bare copper(111), reaction Ru(EtCp)(dmpd) → C14H19Ru* + H* (by C-H scission; Ru(EtCp)(dmpd) = (2,4-dimethylpentadienyl)(ethylcyclopentadienyl)ruthenium) at a full inhibitor layer of butanethiol (bound by BuSH → C4H9S* + ½ H2; 6.1 per nm²), less one molecule per cell,, 1.48 nm² cell, gas at 10 Pa; transition-state theory on rev-vdW-DF2//r²SCAN+rVV10 (remark: not checked against measurements; an unconfirmed saddle; with estimated vibrations); Arrhenius activation energy of the surface reaction starting from the adsorbed state at 250 °C 3.18 eV; log10(k/s⁻¹) from the adsorbed state at 250 °C -16.5; log10 γ (γ = reaction probability per collision) at 250 °C -31.3